Calculated properties

BeAl2S4 [I-42m] was studied in HSE, where its calculated smallest direct gap equals 4.00 eV, its calculated density equals 2.36 g/cc and its E_compound − E_competing phases equals -3 meV/atom.

Within r²SCAN, a (103) slab of Sc2BiO [P4/nmm] is found to have a surface formation energy of 0.10 J/m².

Within r²SCAN, a (101) slab of Sc2CoGa8 [P4/mmm] (nonmagnetic calculation) is found to have a surface formation energy of 1.25 J/m².

Fe3Co4Ge2 [P-3m1] was studied in r2SCAN, from the optical spectrum, where its Drude plasma energy ħω_p equals 5.67 eV.

Within anisotropic Eliashberg theory in r2SCAN, FeB-type YCu [Pnma] is found to have an anisotropic Migdal–Eliashberg critical temperature T_c (r²SCAN, SOC-corrected where applicable) of 0.3 K.

A (114) slab of Na3Cd5 [I-4m2] was studied in r2SCAN+rVV10, where its electron work function equals 2.90 eV.

Sc3AlN [Pm-3m] was studied in r²SCAN, where its E_form equals -1.20 eV per atom.

Bi2TiO5 [Cmc2_1] was studied in r2SCAN+rVV10, where its lowest optical phonon frequency equals 60 cm-1 and its frequency of the highest optical mode at the Γ point (LO–TO splitting included) equals 861 cm-1.

TbAu2Si2 [I4/mmm] was studied in r2SCAN, for the best-conducting or the mean polarisation, where its photon energy for an interband contribution of 1 to the imaginary permittivity (light polarized along the best-conducting direction or polarization-averaged) equals 0.30 eV.

Mn3Co4Si [I4/mmm] was studied in r2SCAN+DMFT at 600 K with a fixed double counting, paramagnetic, from the conductivity under 0.5 eV, where its plasma energy from the DMFT conductivity integrated up to 0.5 eV equals 3.61 eV.

Within Boltzmann equation in r2SCAN, with O's mass set to 4, hexagonal lanthanum oxysulfide (temperature: 300, grain: 20, mass of: O, mass: 4.0) is found to have a wave-like tunneling fraction of the lattice thermal conductivity at 300 K from the Boltzmann transport equation in r2SCAN with the mass of one element altered of 1.00 %, a Γ_4ph/Γ_total of heat-carrying phonons at 300 K (r2SCAN, BTE, mass of one element changed) of 5.0 %, a phonon MFP at 50% κ_L accumulation at 300 K from the r2SCAN BTE with the atomic mass of one element modified of 45.9 nm, a lattice thermal conductivity along the a axis at 300 K from the Boltzmann transport equation in r2SCAN with the atomic mass of one element changed of 18.12 W/m·K, a κ_l,b (300 K, BTE, r2SCAN, mass substitution on one element) of 18.12 W/m·K and a c-axis lattice thermal conductivity at 300 K from the Boltzmann transport equation in r2SCAN with the atomic mass of one element altered of 11.93 W/m·K.

A (101) slab of SrGaP [Pnma] was studied in r²SCAN, where its electron work function equals 2.58 eV.

Mg3MoO6 [R3] was studied in r2SCAN+rVV10, where its lowest optical phonon frequency equals 207 cm-1, its frequency of the highest optical mode at the Γ point (LO–TO splitting included) equals 815 cm-1, its combined spectral width of the hyperbolic regions equals 284 cm-1 and its lowest polar transverse optical phonon frequency ω_TO equals 207 cm-1.

Within Boltzmann equation in r2SCAN, La6WO12 [R-3] is found to have an off-diagonal share of the lattice thermal conductivity at 300 K from r2SCAN Boltzmann transport of 12.13 %, a max/min LTC anisotropy at 300 K (DFT-r2SCAN + BTE) of 1.23, a smallest principal value of the lattice thermal conductivity tensor at 300 K calculated with the r²SCAN functional of 3.25 W/m·K, an average relative linewidth ⟨Γ/ω⟩ at 300 K from the r2SCAN phonon Boltzmann equation of 2.78 % and an average lattice thermal conductivity at 300 K from the Boltzmann transport equation with r2SCAN of 3.50 W/m·K.

Within at 0 K, r2SCAN, CuAlSeS [I2_12_12_1] is found to have a maximum clamped Pockels coefficient r^S of 0.35 pm/V, a maximum clamped n³r/ε (ε along the applied field) of 0.69 pm/V and a maximum clamped electro-optic figure of merit n³r of 5.8 pm/V.

Within HSE06 with spin-orbit coupling where it matters, at 300 K, wurtzite-derived Zn2PN3 is found to have a HSE06 electron DOS mass of 0.34 m_0.

Within r2SCAN+rVV10, Sr2Si5N8 [Cc] is found to have a cell volume per atom of 12.4 A^3/atom.

1T-silicon disulfide was studied in r²SCAN, where its magnetic moment equals 0.00 μB/atom.

La2PbHO [I-4m2] was studied in r2SCAN+rVV10, with independent particles, where its film k at 193 nm equals 1.56 and its thin-film refractive index (n) at λ = 193 nm equals 1.53.

MgPd2 [Cmcm] was studied in r2SCAN+rVV10, where its E_form equals -0.53 eV per atom.

rhombohedral alite (tricalcium silicate) was studied in HSE, where its maximum directional lattice thermal conductivity κ_lat at T = 300 K (BTE with HSE06 force constants) equals 2.77 W/m·K.

Mg2HgTe3 [Cc] was studied in HSE, where its E_form equals -0.78 eV per atom.

HoSe2 [P4/nmm] was studied in r2SCAN+rVV10 (remark: 4f moments left out), where its magnetic moment equals 0.00 μB/atom.

Within r2SCAN+U, olivine lithium cobalt arsenate is found to have a magnetic moment of 0.00 μB/atom.

As measured, CdSe (P63mc) has an electron mobility of 650 cm²/(V s) (hexagonal (α)). Within AMSET without the carriers' screening of phonons (r2SCAN's bands fitted to HSE06's, with spin-orbit coupling), cadmoselite (cadmium selenide) is found to have an electron mobility at 300 K (AMSET) of 418 cm²/Vs, an AMSET power factor at 300 K and optimal electron doping of 2.5 μW/(cm K²), a thermoelectric power from AMSET for 10¹⁹ electrons/cm³ at 300 K of -80 μV/K, a peak dimensionless figure of merit for electron carriers at 300 K with an assumed phonon thermal conductivity κ_ph of 0.07, an AMSET electron mobility along the second-best axis at 300 K of 409 cm²/Vs and a polar optical phonon scattering rate of electrons in the pure crystal at 300 K of 34.1 per ps.

A (001) slab of SiTeS [P-1] was studied in r²SCAN, where its surface formation energy equals 0.02 J/m².

cristobalite-type boron arsenate (temperature: 300, mass of: As, mass: 11.0) was studied in Boltzmann equation in r2SCAN, with As's mass set to 11, where its wave-like tunneling fraction of the lattice thermal conductivity at 300 K from the Boltzmann transport equation in r2SCAN with the mass of one element altered equals 0.31 %, its Γ_4ph/Γ_total of heat-carrying phonons at 300 K (r2SCAN, BTE, mass of one element changed) equals 10.3 %, its phonon MFP at 50% κ_L accumulation at 300 K from the r2SCAN BTE with the atomic mass of one element modified equals 51.1 nm, its lattice thermal conductivity along the a axis at 300 K from the Boltzmann transport equation in r2SCAN with the atomic mass of one element changed equals 41.30 W/m·K, its κ_l,b (300 K, BTE, r2SCAN, mass substitution on one element) equals 41.30 W/m·K and its c-axis lattice thermal conductivity at 300 K from the Boltzmann transport equation in r2SCAN with the atomic mass of one element altered equals 37.04 W/m·K.

Within r²SCAN, Sr2RhHfO6 [P21/c] is found to have a cell volume per atom of 12.8 A^3/atom.

Within r²SCAN, Ti2V2O7 [P-1] is found to have a bulk modulus B_0 of 201 GPa.

Within HSE, Mg2Cd2Te3Se [C2] is found to have a calculated smallest direct gap of 2.32 eV.

K2SnBi [Pbcm] was studied in r²SCAN, where its E_form equals -0.45 eV per atom.

In3AlP4 [P-43m] (bands: hse06, direction: fastest, kelvin: 600, field: 100, length: 50, height: 0.72) was studied in ensemble Monte Carlo (on r2SCAN's valleys corrected by HSE06, with an input set by hand) (remark: with an input chosen by hand), where its average electron velocity over the first 50 nm at 100 kV/cm and 600 K equals 2.31 10⁷ cm/s and its electron drift mobility in the field direction from Monte Carlo simulation at 600 K equals 690 cm²/Vs.